Computed values

Task: estimate the DFT-PBEsol result for Ru2CSi in P21.
Answer: mean distance between the carbon site and the 13 closest atoms 2.659 angstrom